Computed values

Q: What does LAK give for TiNbAl2 (P4/mmm)?
A: The mean density of states in a window of roughly ±0.2 eV centred on E_F is 0.527 states/eV per atom and the mean Fermi speed is 5.309 10⁵ m/s.

Task: estimate the MS-PBEl result for 1T-MnSe2 (P-3m1, No. 164) (biaxially strained by +0.75% in the (0001) plane).
Answer: mean density of states in a window of roughly ±0.2 eV centred on E_F 0.231 states/eV per atom, mean Fermi speed 4.196 10⁵ m/s, spin polarization around the Fermi energy 80.23 % and maximum spin magnetic moment on a single atom 3.301 Bohr magnetons
Measurements on unstrained MnSe2 (cubic, Pa-3) find an ordered moment of 5 μB (for Mn, 4.2 K).

Q: What does TASK give for GaAl2BSb4 (R3m, No. 160)?
A: The mean density of states in a window of roughly ±0.2 eV centred on E_F is 0.024 states/eV per atom.

Q: What does optB86b-vdW give for 3R-NbS2 ([11-20], [0001] shear strain component = +4.5%)?
A: The mean density of states in a window of roughly ±0.2 eV centred on E_F is 0.930 states/eV per atom, the mean Fermi speed is 2.276 10⁵ m/s, the E_strain is 1.284 meV atom⁻¹ and the σ_shear is 0.474 GPa.